* rhombohedral W4SO7 (R3): r2SCAN theoretical density 11.06 g/cm^3, average nearest-neighbor distance ⟨dNN⟩ 2.005 Å, a 7.671 Å, c 7.772 Å, average distance from the W site to its 6 nearest neighbors 2.112 Å
* hexagonal ScAuSn (P-6m2): r2SCAN theoretical density 9.646 g/cm^3, average nearest-neighbor distance ⟨dNN⟩ 2.842 Å, a 4.650 Å, c 3.315 Å, shortest interatomic distance involving Au 2.685 Å
* monoclinic HfTaNb2W4 (C2/m): r2SCAN theoretical density 15.51 g/cm^3, average nearest-neighbor distance ⟨dNN⟩ 2.779 Å, a 5.620 Å, unit-cell edge length b 9.124 Å, c 5.690 Å, β angle of the conventional unit cell 110.0 degrees
* tetragonal Nb2Ni3 (I4/mmm): r2SCAN theoretical density 8.883 g/cm^3, average nearest-neighbor distance ⟨dNN⟩ 2.590 Å, a 3.143 Å, c 13.70 Å, average distance from the Ni site to its 14 nearest neighbors 2.774 Å
* antifluorite Mg2C, (001) biaxial strain, ε = -2.25%: HSE06 theoretical density 2.658 g/cm^3, average nearest-neighbor distance ⟨dNN⟩ 2.309 Å, shortest bond length from C to its first coordination sphere 2.309 Å, first-shell C bond distance (max.) 2.309 Å, out-of-plane strain ε⊥ for the (001) orientation 0.035 % [experiment: unstrained Mg2C (cubic, Fm-3m): density = 2.503 g/cm³]
* BaZn3Si (P4/nmm): r2SCAN theoretical density 5.642 g/cm^3, average nearest-neighbor distance ⟨dNN⟩ 2.711 Å, a 6.062 Å, c 5.791 Å, mean radius of the first coordination shell around the zinc site 2.547 Å
* orthorhombic HfZrZnCuSn4 (Pmm2): r2SCAN theoretical density 8.964 g/cm^3, average nearest-neighbor distance ⟨dNN⟩ 2.830 Å, a 4.129 Å, unit-cell edge length b 4.136 Å, c 9.474 Å, average distance from the Zn site to its 12 nearest neighbors 2.938 Å
* Nb3Si5C8 (P3m1): r2SCAN theoretical density 4.527 g/cm^3, average nearest-neighbor distance ⟨dNN⟩ 1.936 Å, a 3.173 Å, c 21.68 Å, average distance from the Nb site to its 4 nearest neighbors 2.078 Å
* cubic ZnAg7 (Fm-3m): PBEsol theoretical density 10.43 g/cm^3, average nearest-neighbor distance ⟨dNN⟩ 2.848 Å, a 8.055 Å, average distance from the Ag site to its 12 nearest neighbors 2.848 Å
* tetragonal SrMnGa (P4/nmm): PBEsol theoretical density 5.014 g/cm^3, average nearest-neighbor distance ⟨dNN⟩ 2.764 Å, a 4.394 Å, c 7.284 Å, average distance from the Ga site to its 4 nearest neighbors 2.530 Å
* perovskite-type Mn4C (Pm-3m), ε_[001] = +2.4%, uniaxial: PBEsol (remark: doubtful) theoretical density 7.335 g/cm^3, average nearest-neighbor distance ⟨dNN⟩ 2.019 Å, shortest bond length from C to its first coordination sphere 1.855 Å, first-shell C bond distance (max.) 1.905 Å, mean strain normal to the load axis -0.264 %
* Zr2GeC MAX phase (P63/mmc): r2SCAN theoretical density 6.694 g/cm^3, average nearest-neighbor distance ⟨dNN⟩ 2.456 Å, a 3.343 Å, c 13.69 Å, average distance from the Ge site to its 12 nearest neighbors 3.116 Å
* rhombohedral Zr5N4 (R-3m): r2SCAN theoretical density 7.030 g/cm^3, average nearest-neighbor distance ⟨dNN⟩ 2.277 Å, a 3.242 Å, mean radius of the first coordination shell around the zirconium site 2.292 Å
* monoclinic C4O2Te4 (P21/c): HSE06+D3 theoretical density 4.069 g/cm^3, average nearest-neighbor distance ⟨dNN⟩ 1.586 Å, a 4.496 Å, unit-cell edge length b 13.03 Å, c 8.251 Å, β angle of the conventional unit cell 94.23 degrees
* tetragonal Ta3Nb4Fe (P4/mmm), (110)-layered antiferromagnetic order: PBEsol (remark: doubtful: differences from other cells or methods may come from unequal k-meshes, smearings or other settings) theoretical density 12.12 g/cm^3, average nearest-neighbor distance ⟨dNN⟩ 2.763 Å
* orthorhombic OsIn2 (Fddd): PBEsol (remark: doubtful) theoretical density 12.87 g/cm^3
* orthorhombic NbSi (Cmmm): r2SCAN theoretical density 6.408 g/cm^3, average nearest-neighbor distance ⟨dNN⟩ 2.590 Å, a 3.559 Å, unit-cell edge length b 4.681 Å, c 3.765 Å, average distance from the Nb site to its 12 nearest neighbors 2.845 Å
* rhombohedral LaCoO3: r2SCAN theoretical density 7.405 g/cm^3, average nearest-neighbor distance ⟨dNN⟩ 2.024 Å, a 5.428 Å, c 12.96 Å, average distance from the Co site to its 6 nearest neighbors 1.928 Å [experiment: density = 7280 kg/m³ (298 K, from lattice constants), a = 5.444, c = 13.096 Å (trigonal perovskite)]
* LiYbMn2P2 (P-3m1): r2SCAN (remark: not the ground state; doubtful) theoretical density 7.112 g/cm^3, average nearest-neighbor distance ⟨dNN⟩ 2.363 Å, a 3.849 Å, c 6.404 Å, average distance from the Mn site to its 7 nearest neighbors 2.315 Å
* orthorhombic Sr4TaNbN2O6 (Amm2): HSE06 theoretical density 6.029 g/cm^3, average nearest-neighbor distance ⟨dNN⟩ 2.128 Å, a 5.715 Å, unit-cell edge length b 12.48 Å, c 5.778 Å, average distance from the Nb site to its 6 nearest neighbors 2.033 Å
* hexagonal Hf2OsAl3 (P63/mmc): r2SCAN theoretical density 10.43 g/cm^3, average nearest-neighbor distance ⟨dNN⟩ 2.737 Å, a 5.214 Å, c 8.496 Å, average distance from the Os site to its 6 nearest neighbors 2.604 Å
* monoclinic InGa2NAsP (Cm): r2SCAN theoretical density 5.333 g/cm^3, average nearest-neighbor distance ⟨dNN⟩ 2.207 Å
* monoclinic Cd7Al3 (C2/m): r2SCAN theoretical density 7.036 g/cm^3, average nearest-neighbor distance ⟨dNN⟩ 2.978 Å, a 16.09 Å, unit-cell edge length b 4.293 Å, c 6.031 Å, β angle of the conventional unit cell 100.6 degrees
* monoclinic Pt2PdNi3 (P2/m): PBEsol theoretical density 14.60 g/cm^3, average nearest-neighbor distance ⟨dNN⟩ 2.588 Å, a 4.457 Å, unit-cell edge length b 2.671 Å, c 6.435 Å, β angle of the conventional unit cell 93.16 degrees
* rhombohedral Na3TaSeTe3 (R3m): PBEsol theoretical density 4.995 g/cm^3, average nearest-neighbor distance ⟨dNN⟩ 2.716 Å, a 11.29 Å, c 6.436 Å, average distance from the Na site to its 5 nearest neighbors 3.232 Å
* tetragonal TiAl2 (I41/amd): PBEsol theoretical density 3.623 g/cm^3, average nearest-neighbor distance ⟨dNN⟩ 2.715 Å, a 3.936 Å, c 24.11 Å, average distance from the Al site to its 12 nearest neighbors 2.801 Å [experiment: density = 3.512 g/cm³ (X-ray density), a = 3.971 Å (η, HfGa2 type)]
* tetragonal Pd7GeSi6 (P4/mmm): PBEsol theoretical density 8.264 g/cm^3, average nearest-neighbor distance ⟨dNN⟩ 2.594 Å, a 3.001 Å, c 22.01 Å, mean radius of the first coordination shell around the palladium site 2.696 Å
* tetragonal Zr8In4GaSn3 (I4/mmm): r2SCAN theoretical density 7.735 g/cm^3, average nearest-neighbor distance ⟨dNN⟩ 3.084 Å, a 6.318 Å, c 17.37 Å, average distance from the Sn site to its 12 nearest neighbors 3.104 Å
* TiPtO4 (P-421m): PBEsol theoretical density 7.990 g/cm^3, average nearest-neighbor distance ⟨dNN⟩ 1.941 Å
* monoclinic CuHg2GaSe3S (Cc): r2SCAN theoretical density 6.803 g/cm^3, average nearest-neighbor distance ⟨dNN⟩ 2.417 Å, a 11.44 Å, unit-cell edge length b 8.348 Å, c 8.217 Å, β angle of the conventional unit cell 90.32 degrees
* RhAl (P213): r2SCAN theoretical density 7.854 g/cm^3, average nearest-neighbor distance ⟨dNN⟩ 2.503 Å, a 4.789 Å, average distance from the Rh site to its 13 nearest neighbors 2.741 Å [experiment: RhAl (Pm-3m): density = 8.1 g/cm³ (X-ray)]
* Hf5CN4 (R-3m): r2SCAN theoretical density 13.65 g/cm^3, average nearest-neighbor distance ⟨dNN⟩ 2.256 Å, a 3.212 Å, c 39.23 Å, average distance from the Hf site to its 6 nearest neighbors 2.269 Å